Calculated properties

* Pt6CrGe (Fm-3m, #225): DFT (PBE) average volume per atom 15.3 A^3/atom
* AlCr3O6 (R3): DFT (PBE) magnetization M 0.30 μB/atom
* BiNbO4 (bismuth niobate) (I4_1/amd, #141): r2SCAN+rVV10 E_f -2.21 eV/atom
* Th3PbN (Pm-3m): r2SCAN meta-GGA average volume per atom 25.2 A^3/atom
* Rb2LiVO4 (Cmc21): HSE06 hybrid DFT theoretical smallest direct gap 5.69 eV
* ZnHg3Se4 (I-42m, #121): r2SCAN+rVV10 shear modulus G 16 GPa, Young's modulus E 43 GPa
* Ni2Mn2N (I4/mmm, #139): DFT (PBE) E_f -0.18 eV/atom
* VCoAsTe (P3m1): r2SCAN with spin-orbit coupling in second variation orbital contribution μ_L to the moment of the most magnetic atom in r²SCAN -0.049 μ_B
* MoPd2TlF6 (Fm-3m, #225): r2SCAN+U E_f -1.39 eV/atom
* RuCrSr2O6 (Pmma, #51): r2SCAN linear response, mean field linear-response MFA antiferromagnetic transition temperature T_N 613 K
* cubic perovskite HgCsF3: r2SCAN meta-GGA magnetization M 0.00 μB/atom
* beta-aluminum titanate (Cmcm, #63): r2SCAN meta-GGA shear modulus G 104.7 GPa, Young's modulus E 268 GPa [measured: Young's modulus = 18 GPa (300 to 1260 K, mean over range, likely microcracked ceramic)]
* GaMn2KO6 (Cmcm, #63), transition: Curie: r2SCAN+U fit to orders Curie–Weiss temperature Θ_CW from exchange parameters fitted to magnetic orderings 122 K, magnon bandwidth W from a fit to the energies of magnetic configurations 46 meV
* IrLa2Si2 (Cc, #9): DFT (PBE) density 7.88 g/cc, energy above the convex hull of competing phases 77 meV per atom, cohesive energy (E_coh) 5.80 eV/atom, DOS(E_F) 0.70 per eV per atom
* ZnNaPSe4 (I-4, #82): r2SCAN+rVV10 average volume per atom 27.0 A^3/atom
* KRb2Cl3 (P-3m1, #164): DFT (PBE) E_f -1.99 eV/atom